1. Al2InGaPSb3 (space group #38): MACE-MPA-0 (machine-learned potential) polycrystalline longitudinal sound velocity 4.181 km s⁻¹, S-wave velocity of the polycrystalline material 2.220 km s⁻¹, Debye temperature from elastic constants 240.4 K